DFT results

A W dopant on a Ga site (W$_{Ga}$) in β-Ga$_{2}$O$_{3}$ (C2/m) (six-fold coordinated Ga site, charge +2, 1 unpaired spin, without free-carrier scattering, 1e20 cm⁻³) was studied in HSE06 (partly with r2SCAN force constants) + T-matrix and Boltzmann transport (remark: the same calculation in r2SCAN missed its lab check on dopants that give free carriers; the defect's scattering is probably a little low; leaves out scattering by the defect's spin or reorientation), where its average inverse phonon lifetime due to defects at 1.5 THz equals 4.3 ns⁻¹, its average inverse phonon lifetime due to defects at 2 THz equals 35 ns⁻¹, its average inverse phonon lifetime due to defects at 3 THz equals 120 ns⁻¹, its average inverse phonon lifetime due to defects at 4 THz equals 94 ns⁻¹ and its average inverse phonon lifetime due to defects at 6 THz equals 78 ns⁻¹.
Within r2SCAN + T-matrix and Boltzmann transport, interstitial W in zinc-blende BP (F-43m) (neutral, 1e20 defects/cm³) (remark: this method missed its lab check; rough, as a distortion around the defect is nearly unstable; its structure depends on the supercell's size) is found to have an average inverse phonon lifetime due to defects at 1.5 THz of 8.0 ns⁻¹, an average inverse phonon lifetime due to defects at 2 THz of 73 ns⁻¹, an average inverse phonon lifetime due to defects at 3 THz of 390 ns⁻¹, an average inverse phonon lifetime due to defects at 4 THz of 350 ns⁻¹, an average inverse phonon lifetime due to defects at 6 THz of 330 ns⁻¹ and an average inverse phonon lifetime due to defects at 8 THz of 220 ns⁻¹.